When GeSi2O6 (space group C222) is calculated with PBE (remark: doubtful), the harmonic mean of the directional hole effective masses is 3.066 mₑ.